Computed values

## trigonal Na4Ba5Pb2Sb4 [No. 164]
optB86b-vdW results
volume: 34.6 A^3/atom

## monoclinic Nd4Zn12PbSnGe4 [No. 6], (10-1) face
r2SCAN results
γ_surf: 0.95 J/m2

## tetragonal InGa3Al2 [No. 123]
PBEsol results
density ρ: 5.67 g/cc
energy relative to competing phases: 45 meV atom⁻¹
D(EF): 0.40 per eV per atom

## TiNbO3N [P21/c]
r2SCAN results
density ρ: 5.47 g/cc
energy relative to competing phases: 28 meV atom⁻¹
cohesion energy: 6.70 eV atom⁻¹